DFT results

[HSE06] defect complex of an oxygen vacancy and an added sulfur atom near the a-SiO2/a-InGaZnO4 heterointerface, 0.3 Å into the amorphous SiO2 from interface 1 (remark: one site in one model): net spin moment (charge state 0) = 0.00 μB, length of the S atom's shortest bond, to Si (charge state 0) = 2.111 Å, intrinsic atomic orbital (IAO) charge of the S atom (charge state 0) = -0.53 e